DFT results

Calculations on Re2GaC (P63/mmc, No. 194) with LDA yield an average volume per atom of 12.2 A^3/atom.
With PBEsol, we obtain for ScNiZn4 (P-6m2, No. 187) (remark: without LO-TO splitting) a top zone-centre optical mode of 317 cm^-1.
Calculations on MnCu2Ga (Fm-3m, No. 225) with OFR2 yield an average volume per atom of 12.6 A^3/atom.
Calculations on Ga3AsSb2 (Imm2, No. 44) (on the lattice of In3AsSb2) with r²SCAN yield a theoretical band-gap energy of 0.00 eV.